Calculated properties

According to DD-PBE0 + transition-state theory with r2SCAN prefactors, V_O in amorphous In-Ga-Zn-O (In:Ga:Zn = 2:1:1 at. ratio) (N = 171 atoms, sample 4) (remark: a learned potential made the glass; not checked against measurements; corrected for the glass's own relaxation) has a base-10 logarithm of the defect diffusivity in cm²/s at 100 °C, Fermi energy at the conduction band edge, with trapping at charge 0 of -16.5, a base-10 logarithm of the defect diffusivity in cm²/s at 200 °C, Fermi energy at the conduction band edge, with trapping at charge 0 of -13.4, a base-10 logarithm of the defect diffusivity in cm²/s at 300 °C, Fermi energy at the conduction band edge, with trapping at charge 0 of -11.5 and a base-10 logarithm of the defect diffusivity in cm²/s at 400 °C, Fermi energy at the conduction band edge, with trapping at charge 0 of -10.1.
According to HSE06 + transition-state theory with r2SCAN prefactors, amorphous In₂O₃ containing an H_i defect (N = 180 atoms, sample 3) (remark: a learned potential made the glass; the activation energy is too high, to judge by measurements) has a log10 diffusion coefficient (cm²/s) of the defect with charge +1 at T = 100 °C of -18.2.
According to r2SCAN + transition-state theory, interstitial H in amorphous In-Sn-Zn oxide (In:Sn:Zn = 3:1:2) (mean over samples) (remark: a learned potential made the glass; the activation energy is too high, to judge by measurements on In-Ga-Zn oxides) has a base-10 logarithm of the defect diffusivity in cm²/s at 100 °C, Fermi energy at the conduction band edge, with trapping at charge -1 of -16.7, a base-10 logarithm of the defect diffusivity in cm²/s at 200 °C, Fermi energy at the conduction band edge, with trapping at charge -1 of -13.6, a base-10 logarithm of the defect diffusivity in cm²/s at 300 °C, Fermi energy at the conduction band edge, with trapping at charge -1 of -11.6 and a base-10 logarithm of the defect diffusivity in cm²/s at 400 °C, Fermi energy at the conduction band edge, with trapping at charge -1 of -10.2.
According to HSE06 + transition-state theory with r2SCAN prefactors, interstitial H in amorphous Ga-Zn oxide (Ga:Zn = 1:5) (150-atom sample no. 7) (remark: a learned potential made the glass; the activation energy is too high, to judge by measurements) has a log10 diffusion coefficient (cm²/s) of the defect with charge +1 at T = 100 °C of -18.8.